According to r2SCAN on HSE06 geometries, a nearest-neighbor N$_{O}$–N$_{O}$ pair in quartz-type GeO$_2$ (charge -1, spin 1/2, about C1 symmetry) (remark: this charge is never the stable one) has a net spin on all the Ge atoms of 0.01 electrons, a net spin on all the N atoms of 0.94 electrons and a net spin on all the O atoms of 0.05 electrons.